With evGW0, we obtain for N4Si2W (P63/mmc, hexagonal) a computed E_gap of 2.82 eV.